Task: estimate the PBEsol result for a random distribution of Ag on the Ru sublattice of Ru (P63/mmc) (12.0 for every 100 atomic sites of the perfect crystal).
Answer: volumetric mass density 12.5 g/cm3 and ΔV/V0 vs. the defect-free crystal with equal site count (uncertainty ≥ 0.5 percentage points) 2.6 %

Q: What does LAK on r²SCAN geometries give for an O atom (bonded to 1 In and 2 Ga; 2.84 Å from the defect) at an O vacancy with one H 3.6 Å away (charge -1; as H on metal; the missing O was bonded to 3 In and 1 Ga; the metals nearest to the vacant site are Ga at 1.3 Å, In at 1.7 Å, In at 2.6 Å, In at 2.6 Å and In at 3.7 Å) in amorphous indium-gallium oxide (3:1 In:Ga) (remark: such values missed their lab check; a learned potential made the glass; metals trap two of the electrons, and in HSE06 such forms are almost never as stable as charge +1)?
A: The NQCC C_Q for ¹⁷O is 5.39 MHz.